DFT results

We ran N12 on a neutral N interstitial (N(i)) in Hf5Cu3 [P4/mmm] (32-atom host supercell) and found that its near-Fermi-level density of states (DOS, window half-width ≈ 0.4 eV) is 0.785 states/eV per atom.